First-principles data

originally adsorbate-free NiSi(010) (space group setting Pnma, shortest cell edge b) after an uptake of 7.1 Cl atoms/nm², 1.13 nm² cell by RPBE//r2SCAN+rVV10 (remark: a rebuilt layer, which a real surface needn't reach; the starting surface has a lower form) -> φ 5.22 eV, work function change upon surface modification 0.67 eV
clean a-HfO2, etch step Cl2(g) → Cl (on 1 Hf and 1 O) + Cl (on 1 Hf) (Cl2 breaking its Cl-Cl bond), 1.19 nm² cell by transition-state theory on HSE06-D3(BJ)//r2SCAN+rVV10 (remark: not checked against measurements; one patch of a glass that a learned potential made) -> log10 of the rate coefficient in s⁻¹ for crossing the activation barrier from the adsorbed state, 25 °C 10.7, log10 of the rate coefficient in s⁻¹ for crossing the activation barrier from the adsorbed state, 250 °C 11.3, log10 of the rate coefficient in s⁻¹ for crossing the activation barrier from the adsorbed state, 600 °C 11.7
CaAuAl in #62, r2SCAN structure, axes b < a < c by r2SCAN + spin-orbit coupling -> average carrier speed at the Fermi level 5.85 ×10⁵ m/s
bimolecular oxidative-addition reaction between MoI4(g) and NH3(g) producing MoH(NH2)I4(g) by PW6B95-D3(BJ)//ωB97X-D3(BJ) (remark: the same calculation in ωB97M-V missed its lab check on activation energies) -> H(TS) − H(separated reactants) at 298 K on the singlet (S = 0) surface 152.4 kJ mol⁻¹
amorphous InGaZnO4 quenched at 3 K/ps, In atom (with a share of the trapped electrons; neighbours O at 2.13, 2.15, 2.18 and 2.53 Å; nearest metal In at 2.82 Å; 3.31 Å from the defect) at interstitial H (charge -1; as a hydroxyl; nearest metals In at 2.3 Å, Ga at 2.5 Å, In at 2.5 Å, Ga at 2.8 Å and Zn at 3.0 Å) by HSE06 ΔSCF on r2SCAN geometries (remark: not checked against measurements; a learned potential made the glass; metals trap two of the electrons, and in HSE06 such forms are almost never as stable as charge +1; without the cell's charged background, about 0.2 eV higher per unit of positive charge) -> ΔEB(In 3d) with respect to the pristine-film In average -0.60 eV
HCl* dissociation to Cl* and H* on the Si-terminated (112) surface of tetragonal WSi2 by rev-vdW-DF2 (remark: not checked against measurements) -> reaction energy for separately adsorbed reactants and products -1.84 eV
Si occupying one C site near the interface between (1-100)-oriented 4H-SiC and its SiO2 overlayer, 0.2 Å into the amorphous SiO2 from interface 1, at a site bonded to 1 O + 3 Si, Fermi level at the VBM of 4H-SiC, against Si and graphite by r²SCAN (remark: one site in one model; a lower electronic state wasn't relaxed; includes a wider rearrangement of the stack; not checked against measurements) -> formation energy of the defect with charge q = +2 0.62 eV
adsorbate-free Ir(111), Cl atom (bonded to Si, and to Ir of the surface; Cl-Si 2.43 Å, Cl-surface Ir 2.42 Å; one of 2 alike) of intact adsorbed SiHCl3, coverage 0.98 per nm² by r2SCAN ΔSCF on r2SCAN+rVV10 geometries (remark: its lab check passed, but had no case like this; partly dissociated, with a bond stretched by over 18%; at best metastable, as a reacted form is lower) -> binding energy Eb of the chlorine 2p3/2 level with respect to the Fermi energy after calibration to one experimental line 198.07 eV